compound; symmetry; case; theory; result
tetragonal La2CoO4; I4/mmm; alternating spin-up and spin-down (101) planes; DFT (PBE); "density 7.071 g/cm³; mean distance to the nearest neighbour 2.148 Å"
Hg2Re2O7; Fd-3m; -; DFT (PBEsol); "density 10.56 g/cm³; mean distance to the nearest neighbour 2.019 Å; lattice constant a 10.37 Å; mean distance from the Hg site to its 2 nearest neighbours 2.245 Å"
MnGeO2; C2/m; -; rev-vdW-DF2; "density 5.428 g/cm³; mean distance to the nearest neighbour 2.055 Å; lattice constant a 4.407 Å; lattice constant b 4.251 Å; lattice constant c 10.42 Å; β of the conventional cell 90.48 °"
Li2TaNbS6; R3; -; DFT (PBEsol); "density 4.216 g/cm³; mean distance to the nearest neighbour 2.377 Å; lattice constant a 6.143 Å; lattice constant c 17.36 Å; mean distance from the S site to its 4 nearest neighbours 2.499 Å"